Cu on Zn's site in ZnGaPS (Pmn21) was studied in the study of a defect (r2SCAN, against HSE06's band edges, with one trapped carrier's self-interaction removed), where its E_form (mid-gap Fermi level, growth conditions favoring the defect) equals -0.13 eV.